Computed values

r²SCAN predicts that ZnBeSe₂ [Cm] (300 K) has a lattice thermal conductivity within one 100 nm grain (a) of 5.8 W/(m K), a lattice thermal conductivity within one 100 nm grain (b) of 9.4 W/(m K) and a lattice thermal conductivity within one 100 nm grain (c) of 6.6 W/(m K).

r2SCAN+rVV10 predicts that CdZnSe₂ [P4̄m2] has a mean phonon frequency (Cd) of 103 cm-1, a mean phonon frequency (Zn) of 141 cm-1 and a mean phonon frequency (Se) of 155 cm-1.

r²SCAN gives MgZnO₂ [P3m1] a highest polar longitudinal frequency of 666 cm-1.

r²SCAN predicts that α-Sr₂Cu(BO₃)₂ has a mean phonon frequency (Sr) of 139 cm-1, a mean phonon frequency (Cu) of 223 cm-1, a mean phonon frequency (B) of 888 cm-1 and a mean phonon frequency (O) of 476 cm-1.

r²SCAN gives Zn₄BeS₅ [I4̄m2] (600 K) a cubic forces at classical thermal displacements percent of harmonic of 27, a four phonon percent of heat carrying phonons scattering of 21 and a tunnelling percent of conductivity of 3.

r2SCAN+rVV10 predicts that ThSe₃ [P2₁/m] (600 K) has a frequency below which heat is carried (50%) of 31 cm-1 and a frequency below which heat is carried (90%) of 87 cm-1.

r²SCAN gives SrCa₄O₅ [C2/m] a rms displacement at 298 K (O, a) of 0.079 Å, a rms displacement at 298 K (O, b) of 0.079 Å and a rms displacement at 298 K (O, c) of 0.080 Å.

r²SCAN predicts that orthorhombic YF₃ (600 K) has a frequency below which heat is carried (50%) of 83 cm-1 and a frequency below which heat is carried (90%) of 239 cm-1.

r²SCAN predicts that Li₃NbO₄ [P2/c] has a strongest infrared line of 228 cm-1, a strongest infrared line's intensity of 1242 km/mol, a total infrared intensity of 6833 km/mol and a highest polar longitudinal frequency of 830 cm-1.

r²SCAN predicts that Sr4Cu2O7 [P21/c] has a highest phonon frequency of 701 cm-1, a highest longitudinal phonon frequency at gamma of 701 cm-1, a mean phonon frequency of 286 cm-1, a Debye temperature of the mean phonon frequency of 548 K, a widest phonon gap of 18 cm-1 and a zero point energy of 53.2 meV/atom.

r2SCAN with spin–orbit coupling predicts that Ca₃In₂As₄ [Pnnm] (remark: The undoped crystal's own electrons and holes change the coefficient by 10 μV/K or more up to 10¹⁸ per cm³ at 900 K, and the second set's often at heavier doping and lower temperature too. Those values hang on the gap, and on giving electrons and holes the same relaxation time. r2SCAN usually makes a gap too narrow. HSE06 gives these bands a gap of 0.82 eV) has a undoped conductivity over relaxation time (c, 300 K) of 2.9e-06 ×10¹⁸ per Ω m s, a undoped conductivity over relaxation time (c, 600 K) of 0.0046 ×10¹⁸ per Ω m s and a undoped conductivity over relaxation time (c, 900 K) of 0.085 ×10¹⁸ per Ω m s.

r2SCAN+U gives K₃FeO₃ [C2/m] a nearest neighbours (Fe–O) of 1.85 Å and a nearest neighbours (K–O) of 2.53 Å.

r²SCAN gives YAl₂N₃ [Cmc2₁] an electron Frohlich coupling of 1.29, an electron polaron binding of 102 meV, an electron polaron mass of 0.80 m_e, a hole Frohlich coupling of 1.89, a hole polaron binding of 151 meV and a hole polaron mass of 2.0 m_e.

r2SCAN+rVV10 gives Na₃Mg₂UTe₆ [C2/m] (300 K) a median free path (heat carriers) of 14 nm, a median speed (heat carriers) of 1.5 km/s and a median lifetime (heat carriers) of 9.5 ps.

r2SCAN+rVV10 predicts that BaMg₂Bi₂ [P3̄m1] (remark: without LO-TO splitting) has a top optical phonon of 234 cm-1.

r2SCAN with spin–orbit coupling predicts that Sn5O6 [P21/c] has a undoped Seebeck coefficient with scattering by density of states (900 K) of -653 μV/K.

r²SCAN gives Li₃LaY₂Se₆ [C2/m] a rms displacement along one axis at 0 K (Li) of 0.126 Å, a rms displacement along one axis at 0 K (La) of 0.039 Å, a rms displacement along one axis at 0 K (Y) of 0.042 Å and a rms displacement along one axis at 0 K (Se) of 0.044 Å.

r2SCAN with spin–orbit coupling gives valence-band holes in pyrargyrite (Ag₃SbS₃) a Seebeck coefficient at 900 K (doping 1e+18 per cm³) of 553 μV/K, a Seebeck coefficient at 900 K (doping 1e+19 per cm³) of 365 μV/K, a Seebeck coefficient at 900 K (doping 1e+20 per cm³) of 180 μV/K and a Seebeck coefficient at 900 K (doping 1e+21 per cm³) of 48 μV/K.

r2SCAN+rVV10 predicts that Cu₂CdSiTe₂Se₂ [Fmm2] has a mean phonon frequency (Cu) of 121 cm-1, a mean phonon frequency (Cd) of 94 cm-1, a mean phonon frequency (Si) of 330 cm-1, a mean phonon frequency (Te) of 121 cm-1 and a mean phonon frequency (Se) of 152 cm-1.

r²SCAN gives tetragonal NaBH₄ [P4₂/nmc] a largest Pockels coefficient of 0.00 pm/V, a largest n3r of 0.00 pm/V and a largest n3r over the permittivity along the field of 0.00 pm/V.

r²SCAN gives Pt2Si [I4/mmm] a mean linear thermal expansion at 300 K of 8.2 ppm/K, a mean linear thermal expansion from 300 to 1000 K of 8.7 ppm/K, a fully quasi harmonic thermal expansion at 300 K of 8.6 ppm/K, a mean Gruneisen parameter at 300 K of 2.20, a thermal pressure at 300 K of 5.4 MPa/K and a zero point swelling of 0.37 % of volume.

r2SCAN with spin–orbit coupling predicts that valence-band holes in Ca₂N₂F [C2/c] (remark: The undoped crystal's own electrons and holes change the coefficient by 10 μV/K or more up to 10²¹ per cm³ at 300 K, up to 10²¹ at 600 K and up to 10²¹ at 900 K, and the second set's often at heavier doping and lower temperature too. Those values, of which some even have their sign reversed, hang on the overlap, and on giving electrons and holes the same relaxation time. r2SCAN can close a real gap. HSE06 gives these bands no gap) has a Seebeck coefficient at 900 K (doping 1e+18 per cm³) of -3 μV/K, a Seebeck coefficient at 900 K (doping 1e+19 per cm³) of -3 μV/K, a Seebeck coefficient at 900 K (doping 1e+20 per cm³) of -4 μV/K and a Seebeck coefficient at 900 K (doping 1e+21 per cm³) of -11 μV/K.

HSE06 with spin–orbit coupling predicts that Ca3HfZr2N6 [C2/m] has a undoped conductivity over relaxation time (best conducting, 900 K) of 0.0018 ×10¹⁸ per Ω m s, a undoped conductivity over relaxation time (second, 900 K) of 0.0018 ×10¹⁸ per Ω m s and a undoped conductivity over relaxation time (third, 900 K) of 0.0014 ×10¹⁸ per Ω m s.

r²SCAN predicts that BaAg₂O₄ [I4₁/a] (600 K) has a lattice thermal conductivity of 4.7 W/(m K), an isotopically pure lattice thermal conductivity of 4.7 W/(m K), a lattice thermal conductivity in 100 nm grains of 3.4 W/(m K), a lattice thermal diffusivity of 1.8 mm²/s, an isochoric heat capacity of 2.59 MJ/(m³ K) and a heat capacity weighted anharmonic linewidth percent of frequency of 3.5.